DFT results

- monoclinic (P21/c) HfO2 with Y on 12.5% of the cation sites and F on 6.25% of the anion sites, stress-free, one quasi-random Hf28Y4O60F4 cell: LDA (remark: not checked against measurements) mean optical permittivity 4.74
- gaseous GaEt2Cl⁺, doublet, cation of: chlorodiethylgallium: ωB97X-D3(BJ) shortest Ga-C distance (center to ligand) 1.953 Å, longest Ga-C distance (center to ligand) 2.220 Å, Ga-Cl distance 2.079 Å, C-Ga-C angle 109 degrees, smallest C-Ga-Cl angle 106 degrees, largest C-Ga-Cl angle 146 degrees
- Mo(NH)Cl₃* dissociation to MoCl₃* + NH* on β-Mo₂N(001) (Mo/N termination): rev-vdW-DF2 (remark: a much lower path may exist) Mo-N distance in the transition state (breaking bond) 2.79 Å, magnitude of the transition state's imaginary frequency (rigid slab) 77 cm-1, net Bader charge on the adsorbate in the transition state -1.68 e, zero-point correction to the forward barrier -0.03 eV
- unsupported ultrathin film of rutile-phase GeO₂ (P42/mnm) consisting of 6 cation planes parallel to (101), 2×1 cell, with 2 H2O taken up on each face per 46 Å² cell: LDA on r2SCAN+rVV10 geometries (remark: not checked against measurements; sensitive to the arrangement of H) magnitude of the difference between its faces' vacuum levels 0.00 eV